We ran r2SCAN+rVV10 on LuAl<sub>3</sub>C<sub>3</sub> in Pbca and found that its magnetic moment per atom is 0.00 Bohr magnetons per atom.
When Pb<sub>3</sub>TiO<sub>5</sub> in P2<sub>1</sub> is calculated with r2SCANh, the magnetic moment per atom is 0.00 Bohr magnetons per atom.
We ran r2SCAN+rVV10 on Sc<sub>3</sub>AgO in I4/mcm and found that its magnetic moment per atom is 0.00 Bohr magnetons per atom.
When Sc<sub>2</sub>GeAs in Cmcm is calculated with r2SCAN meta-GGA, the magnetic moment per atom is 0.00 Bohr magnetons per atom.
When Cs<sub>2</sub>GeTe<sub>3</sub>O<sub>12</sub> in R-3m is calculated with r2SCAN meta-GGA, the magnetic moment per atom is 0.00 Bohr magnetons per atom.
We ran HSE06 hybrid DFT on Ba2PbCeO6 in R-3 and found that its magnetic moment per atom is 0.00 Bohr magnetons per atom.
When Sc<sub>4</sub>Ag<sub>3</sub>Ga in P4/mmm is calculated with DFT (PBEsol), the magnetic moment per atom is 0.00 Bohr magnetons per atom.
When CdZn<sub>2</sub>O<sub>3</sub> in Cmc2<sub>1</sub> is calculated with r2SCAN meta-GGA, the magnetic moment per atom is 0.00 Bohr magnetons per atom.